Formula & Case & Method & Remark & Result \\
\hline
hexagonal BN & H interstitial defect (H_{i}), at the measured lattice, charge -1, atom: B with 1 H at 1.21 Å and 3 N at 1.54 Å, 1.2 Å from the defect & r2SCAN ΔSCF & such values missed their lab check, which had only other elements & B 1s core-electron binding energy shift (ΔCEBE) relative to the pristine lattice -2.69 eV; B 1s initial-state CLS vs. defect-free bulk -2.62 eV; final-state relaxation contribution to the B 1s BE shift from the perfect-lattice value -0.07 eV \\
amorphous SiO2 with 4.1 Si-CH3 per nm² & B atom (in BF2; bonded to 2 F, and to C of the surface) of reacted BF3 (split into CH3BF2 (with CH3 from the slab, with no bond to the surface) and F (on Si)), coverage 0.69 per nm² & r2SCAN ΔSCF on r2SCAN+rVV10 geometries & not checked against measurements; one small patch, and a learned potential made the glass; other products may be lower & B 1s chemical shift referenced to the boron atom bonded to 3 F in the free BF3 molecule -4.30 eV; B 1s initial-state shift vs. B bound to 3 F in BF3(g) -2.53 eV; final-state component ΔE_final of the B 1s shift from B bonded to 3 F in BF3 gas -1.77 eV \\